At the r²SCAN+rVV10 level, the (0001) surface of rhombohedral YOF [R-3m] shows a surface energy of 0.68 J m-2.
According to GGA-PBE, ZnBaSi(10$\bar{1}$1) [P6$_3$/mmc] has a surface energy of 0.67 J m-2.
According to r²SCAN+rVV10, the (100) facet of demicheleite-(Br) (BiSBr) has a surface energy of 0.27 J m-2.
At the r²SCAN+rVV10 level, alpha-ThSi$_2$(112) shows a surface energy of 1.12 J m-2.
According to r²SCAN+rVV10, PdBa$_2$(111) [Fm$\bar{3}$m] has a surface energy of 0.44 J m-2.
According to r²SCAN+rVV10, Rh$_2$Pt$_5$Pd$_2$Te$_8$(001) [Cm] has a surface energy of 0.57 J m-2.
At the r²SCAN+rVV10 level, the (001) surface of UTiO5 [P2221] (another cut) shows a surface energy of 0.95 J m-2.
At the r²SCAN+rVV10 level, AuThGe(10$\bar{1}$3) [P6$_3$/mmc] shows a surface energy of 1.53 J m-2.
According to r²SCAN, AlLa$_3$CaSi$_5$(001) [Amm2] has a surface energy of 0.62 J m-2.
At the r²SCAN+rVV10 level, the (101) surface of Na2CO3 [C2/m] shows a surface energy of 0.55 J m-2.
At the r²SCAN level, RhDySi(201) [Pnma] shows a surface energy of 1.55 J m-2.
At the r²SCAN level, Pt$_2$AcSi$_2$(30$\bar{1}$) [C2/m] shows a surface energy of 1.13 J m-2.